DFT results

crystal  system  method  remark  reaction barrier from the adsorbed state [eV]  TS energy relative to separated reactants [eV]
Si(100)-(2×1), with one H on each dimer atom  reaction Si-H* + Si3H8 → Si-SiH3* + SiH3(SiH3), 1.18 nm² cell  rev-vdW-DF2//r²SCAN+rVV10  r2SCAN+rVV10 missed its lab check on barriers  2.13  1.68